Within LDA on r²SCAN+rVV10 geometries, a free-standing (010) film of 6 cation layers cut from polar orthorhombic (Pca21) Hf0.5Zr0.5O2 (polar axis c, Hf and Zr in alternate planes, with 1 × (O replaced by NH) on each face per 27 Å² cell) (remark: not checked against measurements; the bare film is only metastable) is found to have a formation energy per NH replacing one O of the pristine slab, using NH3 and producing H2O (negative if favorable) of 1.372 eV. a t-ZrO2 (112) slab in vacuum (P42/nmc, 8 cation layers) (reference cell for hkl: 3.6 × 3.6 × 5.2 Å, adsorbate loading per face: 3 H2O per 37 Å²) was studied in one-shot HSE06 on r²SCAN+rVV10 orbitals and geometries (remark: the same calculation in r2SCAN+rVV10 missed its lab check; the bare film is only metastable; it may have no barrier to the lower form; only metastable), where its E_ads per H2O on the clean slab (negative if exothermic) equals -1.342 eV.